With r2SCAN meta-GGA, we obtain for the AgLi<sub>5</sub>Sb<sub>2</sub>(201) surface (P-4m2, tetragonal) a γ<sub>surf</sub> of 0.6 J/m^2.
Calculations on ordered W<sub>0.5</sub>Mo<sub>0.5</sub>B<sub>2</sub> (Pmmn, orthorhombic) with r2SCAN meta-GGA yield a formation energy per atom of -0.4 eV/atom.
With r2SCAN+rVV10, we obtain for PbCa<sub>2</sub>S<sub>3</sub> (Cmcm, orthorhombic) an interband spacing to the next-higher band at the electron band edge of 0.01 eV, a smallest energy separation to the next band among states near the valence band maximum of 0.00 eV, a smallest principal effective mass of holes of 0.14 m₀, a highest hole effective mass in any crystal direction of 43.52 m₀, an energy separation between the VBM and the opposite-spin valence band edge of 0.00 eV and a splitting between the top two valence bands at the VBM of 0.12 eV.
Calculations on Ga<sub>2</sub>AgSi<sub>2</sub>AsP<sub>4</sub> (P1, triclinic) with r2SCAN meta-GGA yield an average volume per atom of 20 Å³/atom.